MgZn5Se2Te4 in P3m1, neutral Se_i center, 36-site supercell, all Δμ = 0 relative to the elemental phases
functional: HSE06
remark: doubtful: it includes the strain energy of another functional's geometry
formation energy: 1.34 eV